Simulation summary

## Cd3Zn2Se2Te3 (Imm2), +2% biaxial strain in the (010) plane
PBEsol results
calculated band gap Eg: 0.42 eV

## cubic titanium(IV) sulfide, ε_biax = -0.75% in the (110) plane
GFN1-xTB (tight binding) results
calculated band gap Eg: 0.23 eV
experimental value: unstrained TiS2 (C6, P-3m1): optical gap 0.7 eV (298 K, Ti1+xS2, x near 0)